Calculated properties

Task: estimate the r²SCAN+rVV10 result for a 2D form of CrSeI in Pmmn (layer number N = 1).
Answer: ⟨d_NN⟩ 2.592 Å, out-of-plane distance between the outermost atoms 6.045 Å, a 3.770 Å and lattice parameter b 4.987 Å

Q: What does HSE06 give for the (11-20) surface of Al2WO6 in P-31m (7.2 Å film)?
A: The ⟨d_NN⟩ is 1.804 Å, the extent of the slab's atomic coordinates along the surface normal is 6.796 Å and the shortest interatomic distance d_min is 1.716 Å.

Q: What does r²SCAN give for a (11-20) slab of Pt2AuZn7 in P3m1 (4.3 Å thin film)?
A: The ⟨d_NN⟩ is 2.514 Å, the extent of the slab's atomic coordinates along the surface normal is 3.183 Å and the shortest interatomic distance d_min is 2.476 Å.

Q: What does r²SCAN give for a (100) slab of ZrNi2Cu in I4/mmm (3.8 Å thin film)?
A: The ⟨d_NN⟩ is 2.449 Å, the extent of the slab's atomic coordinates along the surface normal is 2.225 Å and the shortest interatomic distance d_min is 2.393 Å.

Task: estimate the r²SCAN result for a (100) slab of HfNb4N5 in I4/m (10.5 Å thin film).
Answer: ⟨d_NN⟩ 2.123 Å, extent of the slab's atomic coordinates along the surface normal 9.884 Å and shortest interatomic distance d_min 2.050 Å

Task: estimate the rVV10 result for a 2D form of SbSeO in C2 (layer number N = 1).
Answer: ⟨d_NN⟩ 2.159 Å, out-of-plane distance between the outermost atoms 1.925 Å, a 3.777 Å and lattice parameter b 14.98 Å

Task: estimate the PBEsol result for a film, in (110) orientation, of PtNiAl2 (~8 Å thick, outermost Al replaced by Ti).
Answer: ⟨d_NN⟩ 2.532 Å, out-of-plane distance between the outermost atoms 6.643 Å and d_NN between a substituted site and the rest of the film 2.591 Å

Task: estimate the r²SCAN result for a (101) slab of NbAu4 in I4/mmm (8.6 Å thin film).
Answer: ⟨d_NN⟩ 2.791 Å, extent of the slab's atomic coordinates along the surface normal 8.257 Å and shortest interatomic distance d_min 2.755 Å